compound	symmetry	case	method	remark	result
C	Fd-3m	Mg on C's site next to O on C's site, charge +2, spin 1, about C3v symmetry, nucleus: C with 4 C at 1.49 to 1.55 Å, 1.49 Å from the atom with the most spin, mean of 6 alike	r²SCAN on HSE06 geometries	in a test radical the isotropic part was over 25% off the all-electron value	carbon-13 contact hyperfine coupling -5.82 MHz; axial component b of the carbon-13 hyperfine tensor (A∥ = a + 2b) 1.57 MHz
4H-SiC	P63mc	vanadium (V, which isn't a vacancy) on Si's site next to interstitial H, 4H polytype, charge +1, spin 1/2, on the quasi-cubic site of Si, about C1 symmetry, nucleus: C with 3 Si at 1.87 to 1.88 Å and 1 V at 1.92 Å, 1.92 Å from the atom with the most spin	DD-PBE0 on HSE06 geometries	-	carbon-13 contact hyperfine coupling -12.5 MHz; axial component b of the carbon-13 hyperfine tensor (A∥ = a + 2b) 2.09 MHz; atomic spin population (Voronoi partitioning) -0.004 electrons